DFT results

At the r2SCAN+rVV10 level, orthorhombic C₇H₆AgNO₂ [#33] shows a field gradient Vzz (Ag) of -19.2 ×10²¹ V/m², a field gradient's asymmetry (Ag) of 0.40, a field gradient Vzz (N) of -4.67 ×10²¹ V/m², a field gradient's asymmetry (N) of 0.87, a quadrupole coupling size (N) of 2.31 MHz and a highest NQR line (N) of 2.23 MHz. According to r2SCAN+rVV10, trigonal Zr₃Te₄S₂ [#156] has an electrons per atom (filled shells, Zr 4d) of 2.8, an electrons per atom (filled shells, Te 5s) of 1.8, a band centre from the Fermi level (filled shells, Te 5s) of -11.15 eV, an electrons per atom (filled shells, Te 5p) of 4.3, a band centre from the Fermi level (filled shells, Te 5p) of -2.68 eV and an electrons per atom (filled shells, S 3p) of 4.6. At the r2SCAN+rVV10 shifted to the HSE06 gap level, tetragonal Li₂InGaTe₄ [#82] shows a refractive index at 589 nm (across c) of 2.87 and a refractive index at 589 nm (along c) of 2.92. At the r2SCAN+rVV10 level, triclinic Zr₂Te₄O₁₁Br₂ [#2] shows a mean Bader charge (Zr) of 2.76 e, a mean Bader charge (Te) of 2.39 e, a mean Bader charge (Br) of -0.63 e and a mean Bader charge (O) of -1.26 e. At the r2SCAN shifted to the HSE06 gap level, monoclinic Rb₆Si₂O₇ [#14] shows an onset of direct absorption at 1 per μm of 5.94 eV, a calculated onset above band gap of 1.11 eV, an onset of direct absorption at 10 per μm of 6.51 eV, a direct absorption at 589 nm of 0.00 per μm and an efficiency of an ideal solar cell 0.5 μm thick by direct absorption of 0.0 %. According to r2SCAN with spin–orbit coupling, triclinic Cu₃AuS₂ [#1] has a valence spin splitting of 0.00 meV, a valence spin splitting coefficient α of 0.10 eV Å, a conduction spin splitting of 8 meV and a conduction spin splitting coefficient α of 0.25 eV Å. At the r2SCAN meta-GGA level, orthorhombic NbSn [#63] shows a resistivity times mean free path along worst axis of 69.7 ×10⁻¹⁶ Ω m². At the r2SCAN meta-GGA level, tetragonal Ti₄NbPd₃ [#123] (remark: metallic, and in good metals electrons carry most of the heat) shows a bulk over shear modulus of 3.82, a longitudinal sound speed of 5.10 km/s, a transverse sound speed of 2.25 km/s, a mean sound speed of 2.54 km/s, a Debye temperature of 299 K and a minimum lattice thermal conductivity of 0.84 W/(m K).